With DFT (PBE), we obtain for a neutral Zr vacancy defect in Be5Zr [P6/mmm, No. 191] (Zr-rich limit, 54-atom supercell) (remark: doubtful) a formation enthalpy of 4.08 eV.
With PBE+D3, we obtain for a Sb-for-Te substitution in Ga2TeSe [P-6m2, No. 187] (1/8 substitution) a calculated energy gap between occupied and unoccupied states of 0.000 eV.
Calculations on a (110)-oriented rubidium bromide surface [Pm-3m, No. 221] (film thickness 5.6 Å) with DFT-LDA yield an ionization potential of 5.49 eV.
Calculations on a neutral As-on-P antisite in In2PAs [P3m1] (36-atom cell, from the pure elements) with PBE+D3(BJ) (remark: doubtful: it includes the strain energy of another functional's geometry) yield a formation enthalpy of 0.02 eV.
With r2SCAN+rVV10, we obtain for a (11-20)-oriented nickel trialuminide surface [R-3m, No. 166] (film thickness 4.3 Å) an average DOS within approximately ±0.2 eV of the Fermi level of 0.644 states/eV per atom.
Calculations on Ga4As3N [P-43m] with DFT (PBE) (remark: doubtful) yield an average DOS within approximately ±0.4 eV of the Fermi level of 0.105 states/eV per atom.
Calculations on neutral Nb on the Ta site (site 1 of 2) in Ta2NbVO10 [Pm, No. 6] (periodic cell with 28 atoms) with DFT (PBE) yield a calculated width of the largest electronic gap close to EF of 1.597 eV and a calculated energy gap between occupied and unoccupied states of 1.597 eV.
With DFT (PBE), we obtain for a (10-10)-oriented TaSiC2 surface [P6_3mc, No. 186] (film thickness 8.3 Å) a calculated E_gap of 0.00 eV.
With DFT (PBE), we obtain for a Ga-for-Si substitution in disilicon dinitride oxide [Cmc2_1, No. 36] (1/12 substitution) a substitution energy E_sub of 4.10 eV.
Calculations on a 2D slab of boron arsenide [P6_3/mmc, No. 194] (1-layer-thick film) with r2SCAN+rVV10 yield a formation energy from the elements of 0.40 eV/atom.
Calculations on a Sn-for-Ga substitution (6-fold site) in Ga3Te4 [I4_1/amd, No. 141] (1/12 substitution) with DFT (PBEsol) yield a substitution energy E_sub of 0.11 eV.
With MACE-MPA-0 (machine-learned potential), we obtain for Ba2SrNb3O9 [P-3m1, No. 164] a G_VRH of 72.03 GPa, an E_VRH of 187.9 GPa, a max. Γ phonon freq. (computed cell) of 574.8 1/cm, a SrNbO3–BaNbO3 mixing energy (Pm-3m endmembers as reference) of 2.603 meV/atom, a Poisson's ratio (Hill) of 0.304 and an aggregate compressional wave velocity VP of 6.436 km s⁻¹.
Calculations on Pt2BiSn [P-6m2, No. 187] with PET-MAD-S 1.6 (machine-learned potential) yield a volume of 21.6 Å3/atom.
With DFT (PBE), we obtain for a (10-10)-oriented Sc2VN3 surface [P-3m1, No. 164] (film thickness 10.7 Å) a surface energy of 2.29 J/m2.
With r2SCAN+D3(BJ)-ATM, we obtain for GeSSe [P3m1, No. 156] a volume of 21.5 Å3/atom.
With DFT-LDA, we obtain for a (110)-oriented ScTaRu2 surface [Fm-3m, No. 225] (film thickness 11.1 Å) an electron work function of 4.06 eV.